DFT results

Task: estimate the r2SCAN meta-GGA result for ordered Mg0.5Cd0.5Cu [Fm-3m].
Answer: calculated band gap 0.00 eV

Q: What does r2SCAN meta-GGA give for Pb3S2BrCl [Cm]?
A: The mean electron effective mass is 0.34 m_e.

Q: What does r2SCAN meta-GGA give for Al2B6N5P3 [P3m1]?
A: The hole mass (harmonic mean over directions) is 0.361 m_e.

Task: estimate the r2SCAN meta-GGA result for GaSc2Au [Fm-3m] (remark: doubtful).
Answer: mean Fermi velocity 4.109 10⁵ m/s